Calculated properties

Within DD-PBE0 on HSE06 geometries, a substitutional silver dopant (Ag(Si)) in silicon (Si) (charge state 0, total spin 1/2, point group approx. Cs) (remark: not the lowest state that a search found; not HSE06's ground state; may be spin-contaminated; sensitive to the k-mesh) is found to have a total spin-up minus spin-down population of the Ag atoms of 0.15 electrons and a total spin-up minus spin-down population of the Si atoms of 0.85 electrons.
A silver dopant on a silicon site (Ag(Si)) in low quartz (silica) (-2 charge state, S = 1/2, symmetry close to C2) was studied in PBEsol on HSE06 geometries, where its total spin-up minus spin-down population of the Ag atoms equals 0.50 electrons, its total spin-up minus spin-down population of the O atoms equals 0.48 electrons and its total spin-up minus spin-down population of the Si atoms equals 0.02 electrons.